Simulation summary

We ran GGA-PBEsol on Al₂InGa₃AsN₅ (space group No. 143) and found that its bulk modulus B is 153 GPa.

When Cd2HgSTe2 (space group Imm2) is calculated with PET-OMat-S+D3(BJ) (machine-learned potential), the bulk modulus B is 44 GPa.

We ran GGA-PBEsol on Al2NP (space group P3m1) and found that its bulk modulus B is 117 GPa.

When PbTe (Fm-3m) is measured, the bulk modulus is 41.1 GPa (NaCl type, single crystal, 298 K, ultrasonic). When rock-salt PbTe (space group No. 225) is calculated with GGA-PBE, the bulk modulus B is 39 GPa.

We ran EAM (force field) on AgCu (space group No. 166) and found that its bulk modulus B is 114 GPa.

When MgCd4ZnSe3S3 (space group Pm) is calculated with MACE-MPA-0 (machine-learned potential), the bulk modulus B is 47 GPa.

When LaYCl₆ (space group No. 174) is calculated with GGA-PBEsol, the bulk modulus B is 40 GPa.

When HfTi₂N₃ (space group No. 139) is calculated with GGA-PBEsol, the bulk modulus B is 284 GPa.

We ran MACE-MPA-0 (machine-learned potential) on GaAl₄ (space group No. 12) and found that its bulk modulus B is 78 GPa.

We ran PET-OMat-S (machine-learned potential) on Mn₂SiGe (space group No. 4) and found that its bulk modulus B is 111 GPa.

We ran PET-MAD-S 1.6 (machine-learned potential) on Hf₅NbC₆ (space group No. 12) and found that its bulk modulus B is 232 GPa.

We ran GGA-PBEsol on Sc₄InN₅ (space group No. 12) and found that its bulk modulus B is 205 GPa.